compound; space group; theory; hole effective mass (harmonic mean over directions) [mₑ]
rhombohedral RbNa2Ag3P2; R-3m, no. 166; PBEsol+D3; 0.213